crystal  space group  system  method  remark  result
Rh  Fm-3m  In impurity on the (111) surface, unreconstructed vicinal (332) surface, close-packed B-type steps (triangular microfacet), terrace width 12.3 Å, In adatom in an fcc hollow site on the terrace, one per 8.0 Å of step length  PBEsol  not checked against measurements; on a coarse k-mesh  relative energy ΔE with respect to the preferred terrace adatom site 0.02 eV
β-Si3N4(0001) with 6.0 Si-H and 6.0 NH per nm²  -  etch step (*N)2(*NH)SiH + HF(g) + NH3(g) → (*N)(*NH)SiHF + *NH + NH3(g) (HF breaking the Si-N back bond (to *N), with NH3 as the proton's relay), 1.50 nm² cell  r2SCAN+rVV10  -  interatomic distance between the newly bonded Si and F atoms in the product 1.61 angstrom; interatomic distance between the newly bonded N and H atoms in the product 1.01 angstrom
reaction Al(iPr-amd)(C2H5)2* → Al(iPr-amd)(C2H5)* + C2H5* on Al-terminated NiAl(100)  -  iPr-amd: N,N'-diisopropylacetamidinate  rev-vdW-DF2  this method missed its lab check; a bond is so stretched that an adsorbate may be little more than its pieces  activation energy (E_a) relative to the adsorbed reactant state 0.32 eV
reaction Cu(P(CH3)3)(Cp)* + O* → Cu(P(CH3)3)* + cyclo[CH(O)CHCHCHCH]* on Cu(111)  -  -  harmonic transition-state theory on r2SCAN+rVV10//rev-vdW-DF2  the same calculation in rev-vdW-DF2 missed its lab check on barriers; only an estimate, as no saddle converged  log10(k_f/s⁻¹) at 200 °C, per site at unit coverages 5.2; log10(k_f/s⁻¹) at 300 °C, per site at unit coverages 6.4; log10(k_f/s⁻¹) at 400 °C, per site at unit coverages 7.2; log₁₀(k_−1/s⁻¹), reverse step, per site with θ = 1 for each reacting adsorbate, T = 300 °C 11.7
monoclinic ZrO2  P21/c  N on O's site next to Si on Zr's site, charge +2, spin 1/2, on the O site with 3 Zr at a mean 2.09 Å, about C1 symmetry, nucleus: O with 1 Si at 1.71 Å and 2 Zr at 2.16 to 2.21 Å, 2.38 Å from the atom with the most spin  HSE06  -  ¹⁷O A_iso -23.4 MHz; electron–nuclear dipolar coupling constant T for ¹⁷O (A∥ = A_iso + 2T) -6.75 MHz; ¹⁷O quadrupole coupling constant -3.74 MHz; η 0.23; spin-up minus spin-down electron count in the atom's Voronoi cell 0.039 electrons; PAW-sphere s spin population of the atom 0.003 electrons
amorphous gallium zinc oxide with an atomic Ga:Zn ratio of 5:1  -  O atom (neighbours Ga at 1.84 Å (which has 4 O), Ga at 1.88 Å (5 O), Ga at 1.94 Å (4 O)), defect-free quenched configuration #1, spectral broadening 1 eV, measured ZnO peak used as the energy calibration standard  r2SCAN with a full core hole  such values missed their lab check; a learned potential made the glass  O K-edge absorption threshold (taken at a cross-section of 0.25 Mb) 533.02 eV; centre of gravity of the oxygen K-edge X-ray absorption spectrum over 528–548 eV 538.90 eV; O K-edge XAS peak position (1st of 3 peaks) 534.6 eV; energy of the 2nd of 3 peaks in the O K-edge XANES 536.4 eV; oxygen K-edge NEXAFS peak position (3rd peak out of 3) 539.3 eV
amorphous In-Ga-Zn oxide (In:Ga:Zn = 5:1:6)  -  H atom (of a hydroxyl; nearest O at 0.991 and 1.80 Å; its O has Zn at 1.96 Å (which has 4 O), Ga at 2.15 Å (5 O), In at 2.31 Å (5 O)) at interstitial H (charge -1; as a hydroxyl; nearest metals Ga at 2.4 Å, In at 2.5 Å, Ga at 2.5 Å, Zn at 2.6 Å and Zn at 2.6 Å)  LAK on r2SCAN geometries  such values missed their lab check, which had only other elements; a learned potential made the glass; it may ionize in a larger cell; metals trap two of the electrons, and in HSE06 such forms are almost never as stable as charge +1; includes a lasting rearrangement of the glass  C_Q (e²qQ/h) of ²H 0.216 MHz; quadrupole asymmetry parameter η 0.04
hydroxylated α-Al2O3 (0001) facet with bridge-bonded OH at a surface concentration of 15.3/nm²  -  O atom (in a molecule with no bond to the surface; bonded to H and C; accepting 2 H bonds from O, donating an H bond to O) of intact adsorbed BuOH, surface coverage 0.73 nm⁻²  PBEsol ΔSCF on r2SCAN+rVV10 geometries  not checked against measurements  core-level O 1s binding-energy shift (relative to O bonded to H and C in gaseous BuOH) -1.95 eV
reaction Ru(chd)(CO)3* → Ru(cyclo[CH2CHCHCHCHCH])(CO)3* + H* on Ru(10-11)  -  chd: 1,3-cyclohexadiene  r2SCAN+rVV10//rev-vdW-DF2  this method puts whole depositions too far uphill; an adsorbate's ring lies on the surface, and has nearly left its metal  reaction energy E_rxn, non-interacting separate adsorbates -0.91 eV
OZn  -  Pt hopping between interstitial positions, path: the lowest for long-range travel within one plane, charge 0  PBEsol  not checked against measurements  migration barrier E_m 1.30 eV
2D SnSiTe2 (SnS prototype), top Si+Te, bottom Sn+Te  -  paraelectric reference structure, own optimized lattice constants  LDA  not checked against measurements  energy difference ΔE relative to the polar phase 46.65 meV per 4-atom cell
ordered Mg0.125Zn0.875Se  F-43m  C substituting for Se (C_Se), ordered-alloy host, Wyckoff position 16e, coordinated by 3 Zn and 1 Mg (mean bond length 2.47 Å)  HSE06  -  lower limit of the stable charge states -2 e
bare, unpassivated (10-10) AlN  -  N atom (in C4H12N2Sn; bonded to 2 C and Sn, and to Al of the surface) of reacted Sn(NMe2)4 (split into C4H12N2Sn (on Al and N), C2H6N (on Al and N) and C2H6N (on Al)), surface coverage 0.59 nm⁻²  r2SCAN+rVV10  other products may be lower  N-C bond distance 1.47 angstrom; N-Sn bond distance 2.48 angstrom; interatomic distance of the N-Al bond (adsorbate to substrate) 1.93 angstrom; height along the surface normal, measured from the adsorbate-free slab's topmost heavy atom 1.9 angstrom
CZr  Fm-3m  B bound to the Zr vacancy  r2SCAN+rVV10 on rescaled r2SCAN geometries  not checked against measurements; the lone vacancy reconstructs, with host C displaced off the lattice sites  base-10 logarithm of the number of vacancies per host atom needed to bind half of the boron atoms at 100 °C -57.6; base-10 logarithm of the number of vacancies per host atom needed to bind half of the boron atoms at 400 °C -32.1; base-10 logarithm of the number of vacancies per host atom needed to bind half of the boron atoms at 800 °C -20.3
amorphous Ga-Zn oxide (Ga:Zn = 2:1)  -  O atom (bonded to 2 Ga and 1 Zn at 1.79 to 2.02 Å), defect-free, quenched sample 5  r²SCAN  such values missed their lab check; a learned potential made the glass  ¹⁷O C_Q 5.50 MHz; quadrupole asymmetry parameter η 0.62
WCl5 on the fully Si–H terminated Si(110) surface  -  molecular adsorption, coverage 0.80 nm⁻²  r2SCAN+rVV10 in VASP  not checked against measurements  adsorbate binding energy E_b (more negative = stronger binding) -0.45 eV
nickel at the coincidence-lattice interface of iridium (111) with the tantalum-terminated (0001) face of WC-type TaN  -  one solute atom per 1.02 nm², with TaN strained 2.7% and 2.7% to fit a 16:13 surface-cell match at 13.9° rotation  RPBE  not checked against measurements; an idealized interface, with no sites tried inside the TaN  segregation energy at the most stable site, relative to a substitutional site in bulk Ir (negative = favorable segregation) -0.28 eV
rutile TiO2  P42/mnm  Ir on Ti's site, charge 0, spin 1/2, about C2h symmetry, nucleus: O with 3 Ti at 1.95 to 1.98 Å, 4.08 Å from the atom with the most spin, mean of 4 alike  PBEsol on HSE06 geometries  -  ¹⁷O A_iso -0.34 MHz; electron–nuclear dipolar coupling constant T for ¹⁷O (A∥ = A_iso + 2T) -0.58 MHz; ¹⁷O quadrupole coupling constant 1.01 MHz; spin-up minus spin-down electron count in the atom's Voronoi cell 0.003 electrons
Co  P6_3/mmc  isolated 0.79 nm thick (0001) slab, 4-atomic-layer slab, ordered O adsorption on the top side at a coverage of 9.6 × 10¹⁴ atoms/cm², conduction along [1-100] at 300 K  RPBE on rescaled PBEsol geometries  not checked against measurements; for the clean film: a lower magnetic state may have been missed  fraction of the adsorbate-free film's ballistic conductance along the same lattice direction 0.800
amorphous gallium zinc oxide with an atomic Ga:Zn ratio of 1:1  -  O atom (bonded to 1 Ga and 2 Zn; to 1 Ga and 3 Zn without the defect; 2.85 Å from the defect) at interstitial H (charge -1; as H on metal; nearest metals Zn at 1.7 Å, Zn at 1.8 Å, Zn at 2.3 Å, Zn at 2.4 Å and Zn at 2.7 Å)  r²SCAN  not checked against measurements; a learned potential made the glass; usually not the lowest form at this charge; includes a lasting rearrangement of the glass; without the cell's charged background, about 0.2 eV higher per unit of positive charge; with the core hole its sign may differ  initial-state O 1s core-level binding energy shift relative to the O average in the defect-free film -0.55 eV; initial-state ΔBE(O 1s) vs. the same atom without the defect -0.47 eV
amorphous InGaZnO4 cooled from the melt at 270 K/ps  -  O atom (of a hydroxyl; neighbours Zn at 2.06 Å (which has 4 O), In at 2.11 Å (5 O), Zn at 2.26 Å (5 O); H at 0.978 Å; 0.98 Å from the defect) at interstitial H (charge +1; as a hydroxyl; nearest metals Zn at 2.2 Å, Ga at 2.4 Å, Zn at 2.6 Å, Zn at 2.7 Å and In at 2.7 Å), 1 eV broadening, energies calibrated against the measured ZnO peak  r2SCAN with half a core hole  such values missed their lab check; a learned potential made the glass  O K-edge absorption threshold (taken at a cross-section of 0.25 Mb) 532.92 eV; centre of gravity of the oxygen K-edge X-ray absorption spectrum over 528–548 eV 540.00 eV; O K-edge XAS peak position (1st of 3 peaks) 536.6 eV; energy of the 2nd of 3 peaks in the O K-edge XANES 538.8 eV; oxygen K-edge NEXAFS peak position (3rd peak out of 3) 542.0 eV
gaseous MoCl3I  -  name: trichloroiodomolybdenum  binary-encounter-Bethe (BEB) theory on G0W0 levels//ωB97X-D3(BJ)  not checked against measurements  maximum total electron ionization cross section σ_max 20.4 Å²; energy of the electron-impact ionisation cross-section maximum 65 eV
amorphous indium gallium zinc oxide with an atomic ratio of In:Ga:Zn = 3:2:1  -  O atom (bonded to 3 In and 1 Zn; 3.06 Å from the defect) at an O vacancy holding two H (charge +2; as one H on metal and a hydroxyl; the missing O was bonded to 1 In, 1 Ga and 1 Zn; nearest metals Zn at 1.9 Å, Ga at 1.9 Å, In at 2.3 Å, Ga at 3.3 Å and In at 3.7 Å)  HSE06 on r2SCAN geometries  such values missed their lab check; a learned potential made the glass; the sign means little, as η is near 1  ¹⁷O C_Q 2.05 MHz
4H-CSi  -  B substituting for C complexed with P substituting for Si (B_C–P_Si), 4H polytype, charge +1, spin 1/2, on the quasi-cubic site of C and the quasi-cubic site of Si, about C1 symmetry, nucleus: Si with 3 C at 1.87 to 1.91 Å and 1 B at 2.00 Å, 2.0 Å from the atom with the most spin  HSE06  the isotropic part lacks core polarization  ²⁹Si isotropic hyperfine coupling constant 1.86 MHz; ²⁹Si anisotropic hyperfine parameter b (with A∥ = a + 2b) -13.4 MHz
interstitial C near the interface of SiO2 on 4H-SiC(1-100)  -  6.2 Å into the 4H-SiC from interface 2, bonded to 1 C + 2 Si at charge +2, bonded to 4 Si at charge -2  HISS  one site in one model; the same calculation in HSE06 missed its lab check  effective correlation energy U_eff at charge state +1 0.76 eV
amorphous indium zinc oxide with an atomic In:Zn ratio of 1:1  -  O atom (bonded to 4 In; 3.73 Å from the defect) at interstitial H (charge -1; as H on metal; nearest metals In at 1.9 Å, Zn at 2.0 Å, In at 2.2 Å, In at 3.0 Å and In at 3.4 Å)  r²SCAN  not checked against measurements; a learned potential made the glass; usually not the lowest form at this charge; includes a lasting rearrangement of the glass; without the cell's charged background, about 0.2 eV higher per unit of positive charge; with the core hole its sign may differ  initial-state O 1s core-level binding energy shift relative to the O average in the defect-free film 0.20 eV; initial-state ΔBE(O 1s) vs. the same atom without the defect 0.07 eV
amorphous In-Ga-Zn oxide (In:Ga:Zn = 1:2:1)  -  O atom (bonded to 2 In and 2 Ga at 2.01 to 2.34 Å), defect-free, quenched sample 7  r²SCAN  such values missed their lab check; a learned potential made the glass; the sign means little, as η is near 1  ¹⁷O C_Q -1.74 MHz; quadrupole asymmetry parameter η 0.92
WC  P-6m2  randomly placed Ru atoms on W sites, 2.9 per 100 lattice sites, or 6% of the W sites, atoms at rest, averaged over directions  LDA + Kubo-Greenwood on PBEsol geometries  over 15% unsure, as the sampled cells differ; the extrapolation to zero broadening is over 20% unsure; the cells have too few levels near the Fermi level for a sure extrapolation  residual resistivity ρ_0 101 μΩ·cm; specific residual resistivity of the defects ρ_0/c 34 μΩ cm per % of sites
amorphous indium gallium zinc oxide with an atomic ratio of In:Ga:Zn = 1:4:1  -  O atom (bonded to 3 Ga and 1 Zn at 1.84 to 2.23 Å), non-defective cell, melt-quench realization 8  r²SCAN  such values missed their lab check; a learned potential made the glass  ¹⁷O C_Q 3.33 MHz; quadrupole asymmetry parameter η 0.74
aqueous-phase reaction of H3PO4, aided by H3O⁺, with the silicon nitride model compound Si(NHSiH3)(NH2)2-NHSiH3 to break the Si–N bond  -  associative route in 1 M pre-associated etchant with 3 extra explicit solvent waters  ωB97M-V/SMD//B3LYP-D4  this method missed its lab check; probably overstates the barrier, as another protonated group would leave first; ωB97M-V's Si-N barriers are far below those from measured etch rates  Gibbs energy of activation at 25 °C taken as the largest increase from the reactants or any preceding minimum 37.8 kJ/mol; log10 of the Eyring rate constant per bond (s⁻¹) at 25 °C and 1 M preassociated etchant 6.2
reaction Mo((CH3)3CN)2(N(CH3)2)2* → Mo((CH3)3CN)2(CH3NCH2)(N(CH3)2)* + H* on Si-terminated tetragonal MoSi2(112) precovered with 1.8 (CH3)3CN per nm²  -  slab cell with a surface area of 1.65 nm²  harmonic transition-state theory on rev-vdW-DF2  this method missed its lab check on clean surfaces' barriers; the surface itself rearranges; the barrier may be far too high, as the path may not begin at the reactant's lowest pose; only an estimate, as no saddle converged; may be too fast, as any rise to the separated fragments isn't counted  log₁₀ of the forward rate constant k_f (s⁻¹) at 200 °C 6.5; log₁₀ of the forward rate constant k_f (s⁻¹) at 300 °C 7.7; log₁₀ of the forward rate constant k_f (s⁻¹) at 400 °C 8.5
amorphous In-Zn oxide (In:Zn = 1:5)  -  hydroxyl's O at an O vacancy holding two H (charge +2)  LAK ΔSCF on r2SCAN geometries  a learned potential made the glass; without the cell's charged background, about 0.2 eV higher per unit of positive charge; some sites include a lasting rearrangement of the glass  O 1s core-level shift (CLS) averaged over 6 sites and referenced to the mean O binding energy in the defect-free film 1.70 eV; O 1s BE shift vs. the defect-free film's O mean (lowest of 6 sites) 0.97 eV; highest O 1s core-level shift among 6 sites, relative to the mean O 1s binding energy of the defect-free film 2.27 eV